LAK run on cubic carbon diselenide in Pa3̄, cubic (remark: doubtful: it includes the strain energy of another functional's geometry) finished: energy per atom referenced to the Pbcn structure = -7.70 meV/atom
vdW-DF-C09 run on rutile titanium(IV) oxide in P4₂/mnm, tetragonal finished: energy per atom referenced to the Pbcn structure = 13.18 meV/atom
rigid-ion Morse (force field) run on anatase-type zirconium(IV) oxide finished: energy per atom referenced to the Pbcn structure = 96.58 meV/atom
TPSS run on anatase-type tin(IV) oxide in I4₁/amd, tetragonal (remark: doubtful: it includes the strain energy of another functional's geometry) finished: energy per atom referenced to the Pbcn structure = 50.89 meV/atom